1. zinc-blende ZnS (space group F-43m), Pt_i: DD-RSH-CAM distance from the Pt atom to its nearest neighbour, S (charge +2) 2.42 Å, distance from the Pt atom to its nearest neighbour, S (charge 0) 2.26 Å